DFT results

| Compound | System | Method | Remark | Result |
|---|---|---|---|---|
| H-terminated Si(001)-(2×1) | reaction SnH4(g) + H* → SnH3* + H2(g) (exchange with a surface group; the molecule's Sn atom gives one of its own H atoms to the leaving group, and takes the surface's) at a surface Si atom, 2.36 nm² slab cell | transition-state theory on ωB97M-V//r2SCAN+rVV10 | not checked against measurements | log10 of the surface reaction rate constant in s⁻¹, starting from the adsorbed state, at 800 °C 3.6 |
| otherwise H-covered Ge(001)-2×1, with its top layer of Si | reaction Cl* + H* → HCl(g) (recombinative desorption; both atoms leave one Si atom) with both atoms from the first of two neighbouring top atoms that aren't dimerised (SiH-Cl and SiH-H), 2.56 nm² cell | transition-state theory on RPBE//r2SCAN+rVV10 | r2SCAN+rVV10 missed its lab check on barriers | log10 of the rate coefficient for crossing the barrier, in s⁻¹, at 300 °C -6.4; log10 of the rate coefficient for crossing the barrier, in s⁻¹, at 400 °C -3.4; log10 of the rate coefficient for crossing the barrier, in s⁻¹, at 500 °C -1.1 |
| amorphous SiO2 with 4.1 OH per nm² | reaction O-SiH(NMe2)2* → O-SiH(NMeCH2)* + HNMe2 (hydrogen transfer between ligands; following O-H* + SiH(NMe2)3 → O-SiH(NMe2)2* + HNMe2; the grafted Si is bonded to one O of the surface), 1.45 nm² cell | transition-state theory on HSE06-D3(BJ)//r2SCAN+rVV10 | not checked against measurements; one patch of a glass that a learned potential made; the products lie above the transition state | log10 of the rate coefficient for crossing the barrier, in s⁻¹, at 100 °C -19.8; log10 of the rate coefficient for crossing the barrier, in s⁻¹, at 200 °C -12.8; log10 of the rate coefficient for crossing the barrier, in s⁻¹, at 300 °C -8.2; log10 of the rate coefficient for crossing the barrier, in s⁻¹, at 400 °C -5.0 |
| otherwise H-terminated Ge(001)-2×1 with +1.5% in-plane strain | reaction Cl* + H* → HCl(g) (recombinative desorption) with one atom from each of two neighbouring top atoms that aren't dimerised (GeH-Cl and GeH-H), 2.64 nm² slab cell | transition-state theory on rev-vdW-DF2//r2SCAN+rVV10 | r2SCAN+rVV10 missed its lab check on barriers; a lower path may exist | log10 of the rate coefficient for crossing the barrier, in s⁻¹, at 300 °C -1.0; log10 of the rate coefficient for crossing the barrier, in s⁻¹, at 400 °C 1.1; log10 of the rate coefficient for crossing the barrier, in s⁻¹, at 500 °C 2.7 |